PET-OMat-S (machine-learned potential) predicts that BaZrP2 (P4/nmm) has an elastic stiffness constant C11 of 39.80 GPa, an elastic stiffness constant C12 of 103.5 GPa, an elastic stiffness constant C13 of 26.35 GPa, an elastic stiffness constant C33 of 75.78 GPa and an elastic stiffness constant C44 of 14.94 GPa.